Q: What does r²SCAN+rVV10 give for a free-standing (001) slab of polar orthorhombic (Pca21) ZrO2 with 6 cation layers (unpassivated film, in-plane lattice biaxially strained by +1.5%, c is the polar axis, surface names follow its pre-relaxation polarization) (remark: this method missed its lab check; the film left that phase as it relaxed, and what it became depends on the search)?
A: The relative change in interlayer spacing from the bulk value for cation layers 1 and 2 (layer 1 at the positive face of the polarisation) is 4.3 %, the relative change in interlayer spacing from the bulk value for cation layers 2 and 3 (layer 1 at the positive face of the polarisation) is 3.6 %, the relative change in interlayer spacing from the bulk value for cation layers 3 and 4 (layer 1 at the positive face of the polarisation) is 3.4 %, the relative change in interlayer spacing from the bulk value for cation layers 4 and 5 (layer 1 at the positive face of the polarisation) is 3.6 % and the relative change in interlayer spacing from the bulk value for cation layers 5 and 6 (layer 1 at the positive face of the polarisation) is 4.3 %.